Compound & System & Method & Spontaneous polarisation along c, taken as half the switched charge [μC/cm²] \\
\hline
wurtzite AlN with Ga on 16.7% of the cation sites and Gd on 16.7% of the cation sites & stress-free, one quasi-random Al32Ga8Gd8N48 cell, uniform polarization reversal through the layered hexagonal structure & DFT-r2SCAN & 121.1 \\